Computed values

Task: estimate the DFT-r2SCAN result for LuMgPO [R-3m].
Answer: ρ 6.032 g/cm3, ⟨dNN⟩ 2.294 angstrom, a-axis lattice constant 3.960 angstrom, c-axis lattice parameter 29.94 angstrom and avg. NN distance at the Mg site (7 neighbors) 2.699 angstrom

Task: estimate the DFT-HSE06 result for BaCaC4N4S4 [C2].
Answer: ρ 2.394 g/cm3, ⟨dNN⟩ 1.517 angstrom, a-axis lattice constant 10.58 angstrom, b-axis lattice constant 6.487 angstrom, c-axis lattice parameter 8.286 angstrom and lattice angle β of the conventional cell 91.45 °